Computed values

Mg₃Ga₂Te₄ in I4₁/amd by r2SCAN+rVV10 => energy of formation -0.75 eV per atom
Zr₁₁Sn₂Te₃ in F222 by r2SCAN+rVV10 => energy of formation -0.59 eV per atom
ordered Ga₀.₂₅Al₀.₇₅Sb in I-42m by r2SCAN+rVV10 => energy of formation -0.22 eV per atom
CaCu₄Au in F-43m by r²SCAN => energy of formation -0.21 eV per atom